4H-silicon carbide (space group P6_3mc), erbium substituting for silicon, 4H, Si(k) site, q = -1 by r2SCAN + T-matrix (remark: not checked against measurements; the defect's scattering is probably a little low; a weak resonance can come from the cell's size) => phonon frequency at the scattering resonance 3.1 THz